Calculated properties

At the DD-PBE0 on HSE06 geometries level, the Ga-Mg pair (Ga_Al–Mg_Al) in wurtzite aluminum nitride (charge 0, spin 1/2, about Cs symmetry, nucleus: Al with 4 N at 1.88 to 1.89 Å, 2.89 Å from the atom with the most spin) shows a ²⁷Al nuclear quadrupole coupling constant (NQCC) of 1.29 MHz and an integrated spin magnetization in the atom's Voronoi volume of -0.005 electrons.